Simulation summary

r2SCAN+rVV10 predicts that the reaction Ti(NMe2)4 → Ti(NMe2)3* + NMe2* (dissociative adsorption) on clean Nb(110) (lateral cell area of 1.23 nm²) (remark: its electronic state is in doubt) has a QTAIM (Bader) charge of the reacting Nb atom at the transition state of 0.12 e, a QTAIM (Bader) charge of the reacting Ti atom at the transition state of 1.64 e and a QTAIM (Bader) charge of the reacting N atom at the transition state of -1.25 e. HSE06 on r2SCAN geometries gives a Ga atom (bonded to 5 O; 3.51 Å from the defect) at interstitial H (charge -1; as H on metal; nearest metals Ga at 1.5 Å, Zn at 2.0 Å, Ga at 3.0 Å, Ga at 3.3 Å and Ga at 3.3 Å) in amorphous Ga-Zn oxide (Ga:Zn = 5:1) (remark: such values missed their lab check; a learned potential made the glass; usually not the lowest form at this charge; includes a lasting rearrangement of the glass) a ⁷¹Ga QCC (C_Q) of 7.7 MHz. RPBE predicts that gallium diffusion along the Σ11 (113)[1-10] symmetric tilt grain boundary in face-centered cubic copper (remark: the same calculation in r2SCAN missed its lab check) has an E_m of the Ga–vacancy complex on Cu sites, ∥ [1-10] of 0.33 eV, an E_m of the Ga–vacancy complex on Cu sites, ∥ [33-2] of 0.75 eV, an activation energy for migration of the Ga interstitial or interstitialcy along [1-10] of 0.55 eV and an activation energy for migration of the Ga interstitial or interstitialcy along [33-2] of 0.73 eV. PBE0-D3(BJ)/SMD//B3LYP-D4 with no outer waters and a literature proton hydration energy gives the aqueous half-reaction [TiCl₄(H₂O)₂] + e⁻ ⇌ [TiCl₄(H₂O)₂]⁻ (remark: the same calculation in ωB97M-V/SMD missed its lab check; the method's mean absolute error on like measurements is 0.38 V) an E° vs SHE of 0.32 V. LAK ΔSCF on r2SCAN geometries gives a Ga atom (neighbours O at 1.90, 1.95, 1.97, 2.00, 2.14 and 2.22 Å; nearest metal Ga at 2.89 Å; 2.63 Å from the defect) at interstitial H (charge +1; as a hydroxyl; nearest metals In at 2.6 Å, Ga at 2.6 Å, In at 2.7 Å, In at 2.8 Å and In at 3.5 Å) in a-InGaO (In:Ga = 2:1) (remark: not checked against measurements; a learned potential made the glass; without the cell's charged background, about 0.2 eV higher per unit of positive charge) a Ga 2p binding energy relative to the average for gallium in the defect-free film of 0.21 eV. BEEF-vdW on rev-vdW-DF2 geometries predicts that an ordered monolayer of the carboxylic acid C7H6O2 (R-COOH → RCOO* + H*, R = phenyl, H* on a surface anion) on clean β-Ga₂O₃(010) (remark: not checked against measurements; the uncoated surface has a lower, rebuilt form; a small difference, which magnifies errors) has a reaction energy ΔE_r per molecule inserted into the monolayer (from 1.46 to 2.91 molecules/nm², negative if downhill) of -2.1 eV and a reaction energy ΔE_r per molecule inserted into the monolayer (from 2.91 to 4.37 molecules/nm², negative if downhill) of -1.8 eV. r2SCAN+rVV10//rev-vdW-DF2 predicts that C₂H₅ on Ru(0001) in the presence of preadsorbed Cp (1.9 × 10¹⁴ cm⁻²) (lateral cell area: 1.59 nm²) (remark: the same calculation in rev-vdW-DF2 missed its lab check on clean surfaces) has a ΔE_form (ref. CH₄(g) and H₂(g)) of 0.97 eV. rev-vdW-DF2 predicts that substrate-free 1L-GaTe with one adsorbed Cl atom (remark: such values missed their lab check) has a (+/0) thermodynamic transition level above the valence band edge of 0.29 eV, a (+/0) thermodynamic transition level below the conduction band edge of 1.16 eV, a position of the +1/0 defect transition level relative to E_vac of -5.21 eV, a (0/-) thermodynamic transition level above the valence band edge of 0.64 eV, a (0/-) thermodynamic transition level below the conduction band edge of 0.81 eV and a position of the 0/-1 defect transition level relative to E_vac of -4.85 eV.